According to RPBE//PBE0-D3(BJ), the gas-phase reaction Al(N(CH3)2)(C2H5)2 → Al(C2H5)2 + N(CH3)2 (remark: not checked against measurements) has a reaction enthalpy at 298 K of 327.3 kJ/mol.
According to ωB97M(2)//PBE0-D3(BJ), the gas-phase reaction WO2I → WO2 + I (remark: not checked against measurements) has a reaction enthalpy at 298 K of 334.2 kJ/mol.
At the ωB97M-V//PBE0-D3(BJ) level, the gas-phase reaction Sc(MeCp)3 → Sc(MeCp)2 + MeCp (remark: not checked against measurements) shows a reaction enthalpy at 298 K of 290.4 kJ/mol.
According to ωB97M-V//ωB97X-D3(BJ), the protonolysis channel of the gas-phase TaF5 + (CH3)3CNH2 reaction leading to Ta((CH3)3CNH)F4 + HF (remark: this method missed its lab check on transition metals' reaction enthalpies) has a reaction enthalpy at 298 K of 50.0 kJ/mol, a Gibbs energy of reaction at 100 °C and 1 bar of 59.3 kJ/mol, a Gibbs energy of reaction at 200 °C and 1 bar of 62.2 kJ/mol, a Gibbs energy of reaction at 300 °C and 1 bar of 64.9 kJ/mol and a Gibbs energy of reaction at 400 °C and 1 bar of 67.7 kJ/mol.
At the ωB97M(2)//PBE0-D3(BJ) level, the gas-phase reaction Si(NMe2)4 + HF → SiF(NMe2)3 + HNMe2 (remark: not checked against measurements) shows a reaction enthalpy at 298 K of -89.6 kJ/mol.
At the ωB97M-V//ωB97X-D3(BJ) level, the gas-phase formation of AlH2(CH3) and BH2CH3 from AlH(CH3)2 and BH3 via ligand exchange (remark: not checked against measurements) shows a reaction enthalpy at 298 K of -11.8 kJ/mol, a Gibbs energy of reaction at 100 °C and 1 bar of -16.6 kJ/mol, a Gibbs energy of reaction at 200 °C and 1 bar of -18.2 kJ/mol, a Gibbs energy of reaction at 300 °C and 1 bar of -19.7 kJ/mol and a Gibbs energy of reaction at 400 °C and 1 bar of -21.3 kJ/mol.
At the CCSD(T)//ωB97X-D3(BJ) level, the gas-phase reaction MoOF4 + HI → MoOF3I + HF (remark: the same calculation in ωB97M-V missed its lab check on transition metals' reaction enthalpies) shows a reaction enthalpy at 298 K of 15.3 kJ/mol.
According to ωB97M(2)//PBE0-D3(BJ), the gas-phase reaction ZnH2 + H2S → ZnH(SH) + H2 (remark: not checked against measurements) has a reaction enthalpy at 298 K of -82.5 kJ/mol.
At the optB88-vdW//PBE0-D3(BJ) level, the gas-phase reaction Zr(N(CH3)2)4 → Zr(N(CH3)2)3 + N(CH3)2 (remark: not checked against measurements) shows a reaction enthalpy at 298 K of 355.1 kJ/mol.
According to CCSD(T)//PBE0-D3(BJ), the gas-phase reaction Mg(NEtMe)2 → MgH(NEtMe) + MeN=CHMe (remark: not checked against measurements) has a reaction enthalpy at 298 K of 125.5 kJ/mol.
According to r2SCAN+rVV10//PBE0-D3(BJ), the gas-phase reaction BHI2 → BI2 + H (remark: not checked against measurements) has a reaction enthalpy at 298 K of 399.7 kJ/mol.
At the PBE0-D3(BJ) level, the gas-phase reaction ZnMe(nBu) → ZnHMe + C4H8 (C4H8: 1-butene) (remark: not checked against measurements) shows a reaction enthalpy at 298 K of 105.1 kJ/mol and a reaction entropy at 298 K and 1 bar of 134 J/(mol K).
At the ωB97M-V//ωB97X-D3(BJ) level, the gas-phase silylation Si(CH3)3(N(CH3)2) + SiH4 → CH3N(CH3)Si(CH3)2SiH3 + CH4 (remark: not checked against measurements) shows a reaction enthalpy at 298 K of 12.5 kJ/mol, a Gibbs energy of reaction at 100 °C and 1 bar of 11.1 kJ/mol, a Gibbs energy of reaction at 200 °C and 1 bar of 11.0 kJ/mol, a Gibbs energy of reaction at 300 °C and 1 bar of 11.0 kJ/mol and a Gibbs energy of reaction at 400 °C and 1 bar of 11.1 kJ/mol.
At the r2SCAN-D4//PBE0-D3(BJ) level, the gas-phase reaction AlH2(dmap) → AlH2(CH3NCH2CH(CH3)O) + CH3 (dmap: 1-dimethylamino-2-propoxide) (remark: not checked against measurements) shows a reaction enthalpy at 298 K of 279.7 kJ/mol.
At the r2SCAN-D4//ωB97X-D3(BJ) level, the gas-phase protolysis Al(C2H5)3 + N2H4 → Al(NH2NH)(C2H5)2 + C2H6 shows a reaction enthalpy at 298 K of -120.1 kJ/mol.
According to PBE0-D3(BJ), the gas-phase reaction CH3NHCCH → CHCNH + CH3 has a reaction enthalpy at 298 K of 268.5 kJ/mol and a reaction entropy at 298 K and 1 bar of 153 J/(mol K).
According to PBE0-D3(BJ)//ωB97X-D3(BJ), the gas-phase oxidative addition CuCl + CH4 → CuH(CH3)Cl (remark: the same calculation in ωB97M-V missed its lab check on transition metals' reaction enthalpies; a species has a lower, rearranged form) has a reaction enthalpy at 298 K of 241.0 kJ/mol.
According to PW6B95-D3(BJ)//ωB97X-D3(BJ), the gas-phase abstraction WOCl4 + SiCl3 → WOCl3 + SiCl4 (remark: the same calculation in ωB97M-V missed its lab check on transition metals' reaction enthalpies; strong spin-orbit coupling is left out) has a reaction enthalpy at 298 K of -163.9 kJ/mol.
According to PBE0-D3(BJ), the gas-phase reaction AlH2F → AlF + H2 (remark: not checked against measurements) has a reaction enthalpy at 298 K of 63.2 kJ/mol and a reaction entropy at 298 K and 1 bar of 104 J/(mol K).
According to ωB97M-V//PBE0-D3(BJ), the gas-phase reaction Ni(MeCp)2 + H2 → Ni(MeCp)H + MeCpH (remark: not checked against measurements; unsure, as CCSD(T) disagrees) has a reaction enthalpy at 298 K of 149.0 kJ/mol, a Gibbs energy of reaction at 298 K and 1 bar of 130 kJ/mol, a Gibbs energy of reaction at 500 K and 1 bar of 116 kJ/mol and a Gibbs energy of reaction at 700 K and 1 bar of 102 kJ/mol.
According to ωB97M(2)//PBE0-D3(BJ), the gas-phase reaction Al(C2H5)2Cp → Al(C2H5)(CH2)Cp + CH3 (remark: not checked against measurements) has a reaction enthalpy at 298 K of 350.8 kJ/mol.
At the PBE0-D3(BJ)//ωB97X-D3(BJ) level, the abstraction TiCl3(g) + H(g) → TiCl2(g) + HCl(g) (remark: the same calculation in ωB97M-V missed its lab check on transition metals' reaction enthalpies) shows a reaction enthalpy at 298 K of 8.0 kJ/mol.
At the RPBE//PBE0-D3(BJ) level, the gas-phase reaction Al(acac)Cl2 → Al(acac)Cl + Cl (acac: acetylacetonate) (remark: not checked against measurements) shows a reaction enthalpy at 298 K of 486.5 kJ/mol.
According to rev-vdW-DF2//PBE0-D3(BJ), the gas-phase reaction Al(Me-amd)(CH3)2 → Al(Me-amd) + C2H6 (Me-amd: N,N'-dimethylacetamidinate) (remark: not checked against measurements) has a reaction enthalpy at 298 K of 165.4 kJ/mol.
At the ωB97M-V//ωB97X-D3(BJ) level, the gas-phase reaction Si(CH3)3(N(CH3)2) + Si(NH2)4 → Si(CH3)3(NHSi(NH2)3) + HN(CH3)2 (second reactant: a molecular model of an amino group; surface modeled: silicon nitride) (remark: not checked against measurements) shows a reaction enthalpy at 298 K of -13.8 kJ/mol, a Gibbs energy of reaction at 100 °C and 1 bar of -15.1 kJ/mol, a Gibbs energy of reaction at 200 °C and 1 bar of -15.0 kJ/mol, a Gibbs energy of reaction at 300 °C and 1 bar of -14.7 kJ/mol and a Gibbs energy of reaction at 400 °C and 1 bar of -14.4 kJ/mol.
According to ωB97M-V//ωB97X-D3(BJ), the protonolysis channel of the gas-phase WCl5 + HN(CH3)2 reaction leading to W(N(CH3)2)Cl4 + HCl (remark: this method missed its lab check on transition metals' reaction enthalpies; strong spin-orbit coupling is left out) has a reaction enthalpy at 298 K of -31.4 kJ/mol, a Gibbs energy of reaction at 100 °C and 1 bar of -26.2 kJ/mol, a Gibbs energy of reaction at 200 °C and 1 bar of -24.4 kJ/mol, a Gibbs energy of reaction at 300 °C and 1 bar of -22.7 kJ/mol and a Gibbs energy of reaction at 400 °C and 1 bar of -21.0 kJ/mol.
At the r2SCAN-D4//PBE0-D3(BJ) level, the gas-phase reaction Hf(NMe2)3(OEt) → Hf(NMe2)3(OH) + C2H4 (remark: not checked against measurements) shows a reaction enthalpy at 298 K of 69.1 kJ/mol.
At the ωB97M-V//PBE0-D3(BJ) level, the gas-phase reaction SiCl3OCH(CH3)2 → SiCl3OCHCH3 + CH3 (remark: not checked against measurements) shows a reaction enthalpy at 298 K of 374.4 kJ/mol.
According to CCSD(T)//PBE0-D3(BJ), the gas-phase reaction SbI3 + NH3 → SbI2(NH2) + HI (remark: not checked against measurements) has a reaction enthalpy at 298 K of 87.6 kJ/mol.
According to r2SCAN-D4//ωB97X-D3(BJ), the gas-phase reaction WOF4 + HCOOH → WO(HCOO)F3 + HF (remark: the same calculation in ωB97M-V missed its lab check on transition metals' reaction enthalpies) has a reaction enthalpy at 298 K of 21.0 kJ/mol.
At the PBE0-D3(BJ) level, the gas-phase reaction AlEt3 → AlHEt2 + C2H4 (remark: not checked against measurements) shows a reaction enthalpy at 298 K of 134.1 kJ/mol and a reaction entropy at 298 K and 1 bar of 158 J/(mol K).
At the ωB97M-V//PBE0-D3(BJ) level, the gas-phase reaction TiCp2Et2 → TiCp2HEt + C2H4 (remark: not checked against measurements) shows a reaction enthalpy at 298 K of 90.6 kJ/mol, a Gibbs energy of reaction at 298 K and 1 bar of 39 kJ/mol, a Gibbs energy of reaction at 500 K and 1 bar of 4 kJ/mol and a Gibbs energy of reaction at 700 K and 1 bar of -29 kJ/mol.